Simulation summary

| Crystal | Space group | System | experiment | Theory | Remark | Result |
|---|---|---|---|---|---|---|
| Cu₂HfSSe₂ | P1̄ | neutral Cu on the Hf site (Cu_Hf), 24-atom cell, chemical potentials of the pure elements | - | vdW-DF3-opt1 | doubtful: it includes the strain energy of another functional's geometry | formation enthalpy 4.69 eV |
| La2ZnCrO6 | R-3 | Ga substituting for Zn, 1 in 4 | - | r2SCAN meta-GGA | - | net spin magnetization integrated over the cell 9 μ_B; largest atomic spin magnetic moment 2.321 μ_B |
| AgAu₂Sn | Cmc2₁ | - | - | r2SCAN meta-GGA | - | DOS near E_F (about ±0.4 eV) 0.350 states/eV per atom |
| LaAgPb | P6₃mc | (112̄0) surface plane, 9.7-Å-thick slab | - | HISS+SOC | - | computed energy gap 0.00 eV |
| SrMg₄AgZn₂ | R3̄m | In replacing Ag (In_Ag), 1 out of 4 | - | PET-MAD-S 1.6 (machine-learned potential) | - | energy of substitution 0.13 eV |
| AgHS | Aem2 | two-dimensional crystal, N = 4 layers | - | HISS | - | VBM depth below vacuum 6.26 eV |
| orthorhombic SiSe2 | Ibam | - | SiSe2 (phase not stated): band gap = 2.4 eV | DD-RSH-CAM | - | computed largest eigenvalue gap in the neighborhood of the Fermi level 3.234 eV; computed highest occupied to lowest unoccupied eigenvalue gap 3.234 eV |
| LaMn₂Al₂C | P4/mmm | neutral Al on the Mn site (Al_Mn), 24 atoms per supercell | - | r2SCAN meta-GGA | - | maximum displacement of a host atom from its unrelaxed position 0.143 Å |